crystal  space group  method  result
Sc5GaS4  I4/m  r2SCAN  surface energy γ of the lowest-energy face in its most stable termination 0.72 J/m2; Φ (lowest-energy face, lowest-energy termination) 3.22 eV
Zr2GeAsTe2  P-4m2  r2SCAN+rVV10  surface energy γ of the lowest-energy face in its most stable termination 0.21 J/m2; Φ (lowest-energy face, lowest-energy termination) 4.60 eV
kotulskite (PdTe)  P63/mmc  r2SCAN  surface energy γ of the lowest-energy face in its most stable termination 0.30 J/m2; Φ (lowest-energy face, lowest-energy termination) 4.90 eV
Sc2Mn3Si  P63/mmc  r2SCAN  surface energy γ of the lowest-energy face in its most stable termination 1.34 J/m2
Zr4CN3  R-3m  r2SCAN  surface energy γ of the lowest-energy face in its most stable termination 1.62 J/m2; Φ (lowest-energy face, lowest-energy termination) 2.38 eV
CaScBi  I4/mmm  r2SCAN  surface energy γ of the lowest-energy face in its most stable termination 0.43 J/m2; Φ (lowest-energy face, lowest-energy termination) 2.03 eV
Y5Al3C4  P4/mbm  r2SCAN+rVV10  surface energy γ of the lowest-energy face in its most stable termination 1.27 J/m2; Φ (lowest-energy face, lowest-energy termination) 3.16 eV
Ta2Cr3Si  P63/mmc  r2SCAN  surface energy γ of the lowest-energy face in its most stable termination 2.84 J/m2